Ti2Si3C5 (P3m1), at 20 GPa by SevenNet-0 (machine-learned potential) → mean atomic volume 10.6 Å³ per atom
Al3Rh (P-6m2) by MACE-MPA-0 (machine-learned potential) → mean atomic volume 15.0 Å³ per atom
Ti2CN (P4/mmm), uniaxially strained by +1.6% along [100] by PBE → mean atomic volume 10.0 Å³ per atom
ordered Ga0.25Al0.75Te (I-42m) by MACE-MPA-0 (machine-learned potential) → mean atomic volume 27.8 Å³ per atom
Be2YN2Cl (P-6m2), -1.6% biaxial strain in the (0001) plane by PBE → mean atomic volume 11.5 Å³ per atom
Sc4InN5 (C2/m) by r2SCAN+rVV10 → mean atomic volume 11.6 Å³ per atom
NaZn2Al2 (I4/mmm) by PET-OMat-S (machine-learned potential) → mean atomic volume 19.8 Å³ per atom
InTh2 (I4/mcm) by r2SCAN → mean atomic volume 30.8 Å³ per atom